formula & symmetry & case & theory & result \\
\hline
orthorhombic KCu(CO$_3$)F & Pmc2$_1$, No. 26 & bands: r2scan & r²SCAN & bandwidth W of the frontier d states 1.68 eV; largest transfer integral within the frontier d-band manifold 0.271 eV; spread in frontier d-orbital energies ε$_d$ 0.00 eV \\
orthorhombic CuMoCl$_4$ & Cmcm, No. 63 & bands: r2scan & r²SCAN & bandwidth W of the frontier d states 1.53 eV; largest transfer integral within the frontier d-band manifold 0.203 eV; electronic dimensionality from the connectivity of the dominant hopping integrals 1; spread in frontier d-orbital energies ε$_d$ 0.42 eV \\
tetragonal K$_2$VF$_6$ & I4/mmm, No. 139 & bands: r2scan & r²SCAN & bandwidth W of the frontier d states 0.23 eV; largest transfer integral within the frontier d-band manifold 0.019 eV; spread in frontier d-orbital energies ε$_d$ 0.08 eV \\
monoclinic terbium chromate(V) (TbCrO$_4$) & P2$_1$/c, No. 14 & bands: r2scan & r²SCAN & bandwidth W of the frontier d states 0.63 eV; largest transfer integral within the frontier d-band manifold 0.077 eV; electronic dimensionality from the connectivity of the dominant hopping integrals 3; spread in frontier d-orbital energies ε$_d$ 0.11 eV \\
tetragonal CsFeO$_2$ & I$\bar{4}$2d, No. 122 & - & PBEsol & bandwidth W of the frontier d states 3.18 eV; largest transfer integral within the frontier d-band manifold 0.566 eV; spread in frontier d-orbital energies ε$_d$ 0.73 eV \\